Calculated properties

* cadmium germanium nitride (CdGeN2), slab model of the (11-20) surface, around 8 Å in thickness, indices relative to the ordered structure's axes, outermost Cd exchanged for Pb: PBE electron affinity 4.06 eV
* WMoSe4 (space group Pmma), atomically thin sheet, number of layers: 2: optB88-vdW electron affinity 3.97 eV
* barium tungstate (BaWO4) (space group I41/amd), (110)-oriented surface, thickness t = 8.5 Å: HSE06@PBE electron affinity 2.17 eV
* cristobalite-like GeSe2 (space group I-42d), (110) surface, 14.3 Å film: PBE electron affinity 4.55 eV
* GeSiO4(100) surface (space group Cmmm), thickness t = 12.3 Å: PBE electron affinity 5.42 eV
* GaAlAs2 (space group P3m1), (11-20) surface, 8.0 Å film: PBEsol electron affinity 3.98 eV
* In2Ga2SSe3 (space group Cm), atomically thin sheet, 1L: PBE+rVV10L (remark: doubtful) electron affinity 4.45 eV
* marcasite iron disulfide(010) surface (space group Pnnm), thickness t = 5.4 Å: HSE06 (remark: doubtful) electron affinity 4.61 eV